First-principles data

formula & space group & case & method & remark & result \\
\hline
hexagonal CsHgNO3Cl2 & P6_3/mmc & - & LAK & - & electron effective mass 0.99 mₑ \\
tetragonal Mn2SiSe4 & I-42m & - & MVS & - & net magnetization 0.0 μ_B/atom \\
tetragonal ZrCo2Al & P4/mmm & ordered P4/mmm structure with 67% unlike-atom pairs & DFT-PBEsol & - & average volume per atom 13 Å3/atom \\
Ru3Pt2PdNi6 & Pmm2 & - & vdW-DF-cx & - & calculated E_gap 0.0 eV \\
alpha-ThSi2-type SrSi2 & - & - & DFT-r2SCAN & - & mean density of states in a window of roughly ±0.2 eV centred on E_F 0.277 states/eV per atom \\
hexagonal Sc3Ir2Hg3 & P-62m & constrained to the Sc3Ir2Ag3 lattice & DFT-r2SCAN & - & ⟨d_NN⟩ 2.772 Å; ⟨d_NN⟩ (Hg site, 12-fold coordination) 3.031 Å \\
MoTaS4 & P-6m2 & -1% uniaxial strain along [0001] & r2SCAN+rVV10 & - & mean transverse strain ε_trans 0.019 % \\
monoclinic Ba2La2O5 & P2_1/c & - & DFT-HSE06 & - & calculated E_gap 5.4 eV \\
Y2Mo2O7 & Fd-3m & +2% biaxial strain in the (001) plane & TASK & - & net magnetization 0.4 μ_B/atom \\
C8H14O4 & P1 & +0.5% biaxial strain in the (010) plane & rVV10 & - & longest C–neighbour distance in the first coordination sphere 1.542 Å; ε_⊥ (normal to the (010) plane) -0.707 % \\
Nb3SnO6 & P6322 & - & MS-B86bl & doubtful: it includes the strain energy of another functional's geometry & ΔH_f -2.1 eV atom⁻¹ \\
trigonal AlAsSiS & P3m1 & under biaxial strain of -0.5% in the (0001) plane & rev-vdW-DF2 & - & calculated E_gap 1.0 eV \\